Calculations on orthorhombic CoTaSc2 (Imm2, No. 44) (+1% isotropic strain within the (010) plane) with HSEsol yield a computed band gap of 0.00 eV.

Calculations on orthorhombic ordered In0.875Al0.125Sb (Amm2, No. 38) with HSE12 yield a computed band gap of 0.73 eV.